First-principles data

| Formula | Case | Method | Remark | Result |
|---|---|---|---|---|
| clean distorted cubic-phase TaN(100) | (benzene)(1,3-cyclohexadiene)ruthenium adsorbed, 1.54 nm² supercell, gas pressure 10 Pa | transition-state theory on rev-vdW-DF2//r2SCAN+rVV10 | not checked against measurements; a structure isn't fully relaxed; crowded by its periodic images; its electronic state is in doubt; the adsorbed molecule has a nearly broken bond; the ideal slab's distortion is peculiar to this cell | log10 θ$_{mol}$,eq (fractional, non-reactive) at 250 °C 0.0 |
| bare amorphous Al2O3 | reaction Ru(tmm)(CO)3 → Ru(tmm)(CO)2* + CO (Ru(tmm)(CO)3 = tricarbonyl(trimethylenemethane)ruthenium) at a full inhibitor layer of aniline (bound by aniline → C6H6N* + H*; 2.7 per nm²), 1.11 nm² cell | HSE06-D3(BJ)//r2SCAN+rVV10 | not checked against measurements; one patch of a glass that a learned potential made | adsorbed-product state energy with respect to the isolated reactants 1.67 eV; E(separated products) − E(separated reactants) 1.42 eV |
| aminated monoclinic HfO$_2$(001) with 3.8 × 10¹⁴ cm⁻² bridging NH$_2$ and 3.8 × 10¹⁴ cm⁻² bridging OH | reaction Mo(CO)6 → Mo(CO)5* + CO, surface cell area 1.06 nm² | optB88-vdW//r2SCAN+rVV10 | r2SCAN+rVV10 missed its lab check on barriers; the slab has a lower form | E$_{TS}$ − E$_{IS}$, with the adsorbed state as initial state (IS) 1.30 eV; transition-state energy relative to the separated reactants 0.64 eV |
| Ru(0001), with a full layer of H in fcc hollows | reaction MoOCl4 → MoOCl3* + Cl*, 1.01 nm² cell | r2SCAN+rVV10 | the saddle may be that of another motion | d$_{TS}$(Mo–Cl) of the bond cleaved in the reaction 3.41 Å; lower bound on ν$_{imag}$ of the transition state 24 cm⁻¹; ZPE correction to E$_{TS}$ (reference: separated reactants) -0.02 eV |
| bare Cu(100) surface | reaction [C4H9S]* + MoCl5 → Cl* + [C4H9S]MoCl4 at a full inhibitor layer of butanethiol (bound by BuSH → C4H9S* + ½ H2; 5.9 per nm²), less one molecule per cell,, 1.01 nm² supercell, gas pressure 10 Pa | transition-state theory on optB88-vdW//r2SCAN+rVV10 | not checked against measurements; from a constrained structure, not a true saddle; the adsorbed precursor is ionized, so this holds only at about one per cell; the reference layer relaxed to a lower form; the top may be a constrained point on the way into the layer; with estimated vibrations | Arrhenius activation energy for reaction from the adsorbed state (400 °C) 0.50 eV; log k (base 10, k in s⁻¹) for the surface reaction from the adsorbed state at 400 °C 8.4 |
| Si(100)-(2×1), with one NH2 and one H on each dimer, and every NH2 on the same side of the row | reaction Si-H* + MoO2Cl2 → Si-(MoO2Cl2·H)*, 1.18 nm² cell | r2SCAN+rVV10 | this method missed its lab check on barriers; an approximate top, which may be no true saddle | E$_{TS}$ − E$_{IS}$, with the adsorbed state as initial state (IS) 1.00 eV; transition-state energy relative to the separated reactants -0.22 eV |
| bare TiN(100) | reaction [C4H10O3Si]H* + RuO4 → [C4H10O3Si]ORuO2(OH)* at a full inhibitor layer of butyltrihydroxysilane (bound by Si(nBu)(OH)3 → SiC4H11O3* + ½ H2; 5.6 per nm²), 1.78 nm² cell | r2SCAN+rVV10 | - | reacting H-O distance at the transition state 1.10 Å; reacting C-O distance at the transition state 2.39 Å; reacting C-H distance at the transition state 1.53 Å |
| amorphous SiO$_2$ surface bearing 4.1 OH groups per nm² | HfCl4 adsorbed on a full inhibitor layer of (dimethylamino)dimethyl(3,3,3-trifluoropropyl)silane (bound by SiMe2(C2H4CF3)(NMe2) + H* → SiC5H10F3* + C2H7N; 2.1 per nm²), surface cell area 1.45 nm² | transition-state theory on r2SCAN+rVV10 | not checked against measurements; one patch of a glass that a learned potential made; the slab has a lower form; with estimated vibrations | Arrhenius activation energy E$_a$,des for desorption of the intact molecule, T = 250 °C 0.68 eV; lg(A/s⁻¹) for desorption of the undissociated molecule, T = 250 °C 17.3; 150 °C rate constant for desorption as the intact molecule, as log10(k/s⁻¹) 9.2; 250 °C rate constant for desorption as the intact molecule, as log10(k/s⁻¹) 10.8; 350 °C rate constant for desorption as the intact molecule, as log10(k/s⁻¹) 11.8 |
| amorphous WO3 with 4.1 OH per nm² (a model of tungsten's native oxide) | reaction Mo(MeCp)(CO)2(NO) → Mo(MeCp)(CO)(NO)* + CO (Mo(MeCp)(CO)2(NO) = dicarbonyl(methylcyclopentadienyl)(nitrosyl)molybdenum), 1.46 nm² cell, gas at 10 Pa | transition-state theory on optB88-vdW//r2SCAN+rVV10 | r2SCAN+rVV10 missed its lab check on sticking probabilities; a lower path may exist; one patch of a glass that a learned potential made; with estimated vibrations | log10(r$_{net}$ / s⁻¹) per site at 150 °C, competing reactions neglected -5.4; log10(r$_{net}$ / s⁻¹) per site at 250 °C, competing reactions neglected -4.6; log10(r$_{net}$ / s⁻¹) per site at 350 °C, competing reactions neglected -4.1; log10(r$_{net}$ / s⁻¹) per site at 450 °C, competing reactions neglected -3.7 |
| bare Co(0001) surface | reaction Ru(EtCp)2 → C14H17Ru* + H* (by C-H scission; Ru(EtCp)2 = bis(ethylcyclopentadienyl)ruthenium) at a full inhibitor layer of bis(dimethylamino)dimethylsilane (bound by SiMe2(NMe2)2 → SiC6H17N2* + ½ H2; 0.7 per nm²), 1.47 nm² supercell, gas pressure 10 Pa | transition-state theory on r2SCAN+rVV10 | not checked against measurements; the inhibitors move aside, over an unknown barrier; with estimated vibrations | Arrhenius activation energy for reaction from the adsorbed state (250 °C) 0.19 eV; log10 of the forward prefactor in s⁻¹ at 250 °C, with the adsorbed state as the initial state 13.1; log k (base 10, k in s⁻¹) for the surface reaction from the adsorbed state at 250 °C 11.3 |
| (0001)-oriented β-Si$_3$N$_4$ surface exposing 6.0 Si-H sites/nm² and 6.0 NH sites/nm² | reaction Ru(tmm)(CO)3 → Ru(tmm)(CO)2* + CO (Ru(tmm)(CO)3 = tricarbonyl(trimethylenemethane)ruthenium), surface cell area 1.50 nm² | HSE06-D3(BJ)//r2SCAN+rVV10 | not checked against measurements | E(separated products) − E(separated reactants) 0.97 eV |
| amorphous Ta2O5 with 4.7 OH per nm², carrying the product of O-H* + Ru(EtCp)(dmpd) → O-Ru(EtCp)* + Hdmpd | reaction Ru(EtCp)* + H2 → RuH* + EtCpH, 1.27 nm² cell | HSE06-D3(BJ)//r2SCAN+rVV10 | not checked against measurements; from a constrained structure, not a true saddle; one patch of a glass that a learned potential made; the precursor's own reaction is doubtful; the slab has a lower form | transition-state energy relative to the separated reactants 0.32 eV |